First-principles data

Formula	Functional	Remark	Log10 of the desorption rate constant in s⁻¹ (200 °C)	Log10 of the desorption rate constant in s⁻¹ (300 °C)	Log10 of the desorption rate constant in s⁻¹ (400 °C)
AlH₂I on the (110) surface of molybdenum	detailed balance with unit sticking on rev-vdW-DF2	this method missed its lab check on binding energies; a bond is so stretched that an adsorbate may be little more than its pieces	-22.4	-15.6	-10.9
SiH₃F adsorbed on the Si-terminated (112) surface of tetragonal MoSi₂	detailed balance with unit sticking on r2SCAN+rVV10//rev-vdW-DF2	the same calculation in rev-vdW-DF2 missed its lab check on binding energies	12.0	12.4	12.7